Simulation summary

La2SnO5 in Pnma
functional: r²SCAN
Debye mean of the sound speeds: 3.29 km/s
highest sound speed in any direction: 6.09 km/s
lowest sound speed in any direction: 2.60 km/s
acoustic impedance of a polycrystal: 34.2 MRayl
least lattice thermal conductivity at 300 K by Cahill's model: 0.88 W/(m K)

Li2Si2O5 in Ccc2
functional: r²SCAN
Debye mean of the sound speeds: 5.11 km/s
highest sound speed in any direction: 8.54 km/s
lowest sound speed in any direction: 4.03 km/s
acoustic impedance of a polycrystal: 19.3 MRayl
least lattice thermal conductivity at 300 K by Cahill's model: 1.43 W/(m K)